Calculated properties

tetragonal inverse spinel Zn2GeO4, (001) face by DFT-r2SCAN (remark: may be polar) => γ_surf 1.6 J/m2
CuIn3Al8Sb12 in P1, #1, (100) face by r2SCAN+rVV10 => γ_surf 0.7 J/m2
AgUF6 in P42/mcm, #132, (001) face by r2SCAN+rVV10 (remark: perhaps lowered by a distortion) => γ_surf 0.3 J/m2
SbTe2 in C2/m, #12, (113) face by r2SCAN+rVV10 => γ_surf 0.3 J/m2
ZnHfN2 in Pna21, (110) surface by DFT-r2SCAN => γ_surf 1.7 J/m2
Y3Ni2In3 in P-62m, (11-21) surface, no spin by DFT-r2SCAN => γ_surf 1.1 J/m2
AlC4N2H4Br3 in C2/c, #15, (11-2) face by r2SCAN+D4 => γ_surf 0.1 J/m2
PaMnSi2 in Pnma, #62, (010) face by r2SCAN+rVV10 => γ_surf 1.8 J/m2
YIn7Se20 in Cm, #8, (20-1) face by r2SCAN+rVV10 => γ_surf 0.2 J/m2
Dy4RuTe in Pnma, #62, (001) face by DFT-r2SCAN => γ_surf 0.8 J/m2
Y3Ni2Ga9 in Immm, #71, (012) face, no spin by DFT-r2SCAN => γ_surf 1.2 J/m2
La8Ir24Ga15As in Cmm2, #35, (001) face by DFT-r2SCAN => γ_surf 1.8 J/m2
Ta3Co in Pm-3n, #223, (321) face by DFT-r2SCAN => γ_surf 2.9 J/m2
ordered Hf1.5Zr0.5N in Pm, #6, (110) face by DFT-r2SCAN => γ_surf 2.4 J/m2
Mn5O8 in C2/m, #12, (31-1) face by DFT-r2SCAN => γ_surf 1.0 J/m2
CrSe7F48 in R-3, #148, (11-20) face, no spin by r2SCAN+rVV10 => γ_surf 0.1 J/m2
La3PtSn in Pnma, (100) surface by r2SCAN+rVV10 => γ_surf 0.9 J/m2
hollandite-type KAlTi3O8 in Cm, #8, (20-1) face by DFT-r2SCAN (remark: may be polar) => γ_surf 1.3 J/m2
CuTi7(CO3)16 in P-1, #2, (10-1) face by DFT-r2SCAN (remark: perhaps lowered by a distortion) => γ_surf 0.5 J/m2
BaRu4Sn6 in I-42m, #121, (213) face by RPBE => γ_surf 0.9 J/m2
Sc3Sn in P63/mmc, #194, (0001) face by DFT-r2SCAN => γ_surf 1.2 J/m2
NaTl in P63/mmc, #194, (0001) face by r2SCAN+rVV10 => γ_surf 0.2 J/m2
Sc3AlO6 in R-3, #148, (21-34) face by DFT-r2SCAN => γ_surf 1.5 J/m2
Co5Al6 in Immm, #71, (123) face by DFT-r2SCAN => γ_surf 2.2 J/m2